Simulation summary

With DFT-r2SCAN, we obtain for the Ba_{Hf}–F_{O} center in m-HfO2 a ΔE relative to the closest pair (lowest found, q = -1, d = 3.57 Å) of 0.58 eV, a ΔE relative to the closest pair (lowest found, q = -1, d = 3.73 Å) of 0.75 eV, a ΔE relative to the closest pair (lowest found, q = -1, d = 3.92 Å) of 0.65 eV, a ΔE relative to the closest pair (lowest found, q = -1, d = 4.28 Å) of 0.69 eV, a ΔE relative to the closest pair (lowest found, q = -1, d = 4.52 Å) of 0.68 eV and a ΔE relative to the closest pair (lowest found, q = -1, d = 4.77 Å) of 0.56 eV. With DFT-r2SCAN, we obtain for the C_{N}–Ca_{Ga} center in wurtzite GaN a ΔE relative to the closest pair (lowest found, q = -2, d = 3.23 Å) of -1.22 eV, a ΔE relative to the closest pair (lowest found, q = -2, d = 3.73 Å) of -1.06 eV, a ΔE relative to the closest pair (lowest found, q = -2, d = 3.74 Å) of -1.02 eV and a ΔE relative to the closest pair (lowest found, q = -2, d = 4.54 Å) of -0.98 eV.